r2SCAN+rVV10//rev-vdW-DF2 run on surface reaction Al(CH3)3Cl_ads → Al(CH3)3_ads + Cl_ads on single-crystal Rh(211) (remark: this method puts whole depositions too far uphill; a pose with a barely broken bond is lower; the slab's lower magnetic state isn't used) finished: reaction energy (each species adsorbed separately) = -1.46 eV